Simulation summary

| formula | space group | system | functional | result |
|---|---|---|---|---|
| Hf3Si5C8 | P3m1 | on the lattice of Ti3Si5C8 | DFT-HSE06 | calculated smallest valence-to-conduction band gap at the same k-point 1.206 eV |
| Zn4S2SeTe | Cm | on the lattice of Sn4S2SeTe | DFT-HSE06 | calculated smallest valence-to-conduction band gap at the same k-point 1.850 eV |
| KAg2InCl6 | R-3 | - | TPSSh | calculated smallest valence-to-conduction band gap at the same k-point 3.522 eV |
| In₂SnSe₅ | P1 | - | DFT (LDA) | calculated smallest valence-to-conduction band gap at the same k-point 0.678 eV |
| Mg₂GaBiO₆ | R3 | -1.5% equibiaxial strain in (101̄0) | DFT-HSE06 | calculated smallest valence-to-conduction band gap at the same k-point 3.082 eV; E_strain 4.965 meV per atom; half-trace of the in-plane stress tensor (compression negative) -4.748 GPa |
| BSi₂P | I4̄2d | - | vdW-DF3-opt1 | calculated smallest valence-to-conduction band gap at the same k-point 0.339 eV |
| Ca2HgZnS4 | R3m | - | DFT-HSE06 | calculated smallest valence-to-conduction band gap at the same k-point 1.993 eV |
| ordered In₀.₁₂₅Ga₀.₈₇₅Se₀.₇₅S₀.₂₅ | P3m1 | 0.5 GPa | rVV10 | calculated smallest valence-to-conduction band gap at the same k-point 0.300 eV |
| CsAgCdTe₂ | I4̄m2 | - | DFT-HSE06 | calculated smallest valence-to-conduction band gap at the same k-point 1.807 eV |
| PdSnSeS₂ | C2/m | - | DD-r2SCANH | calculated smallest valence-to-conduction band gap at the same k-point 2.339 eV |
| CdZn₂Se₃ | P3m1 | 1.5 GPa | HISS | calculated smallest valence-to-conduction band gap at the same k-point 2.343 eV |
| ordered Mg₀.₅Cd₀.₂₅Zn₀.₂₅Te | P4̄m2 | - | DFT-HSE06 | calculated smallest valence-to-conduction band gap at the same k-point 2.373 eV; hole effective mass m_h* harmonically averaged over directions 0.330 m0 |
| SbSAt | P2₁/m | - | HSE03 | calculated smallest valence-to-conduction band gap at the same k-point 1.831 eV; hole effective mass m_h* harmonically averaged over directions 1.389 m0 |
| delafossite silver aluminium oxide | R3̄m | 6 GPa | DFT-HSE06 | calculated smallest valence-to-conduction band gap at the same k-point 4.153 eV |
| ordered ScOCl₀.₅Br₀.₅ | P4mm | - | DFT-HSE06 | calculated smallest valence-to-conduction band gap at the same k-point 5.397 eV |
| AgTlSnCl5F | P1 | - | DFT-HSE06 | calculated smallest valence-to-conduction band gap at the same k-point 3.797 eV |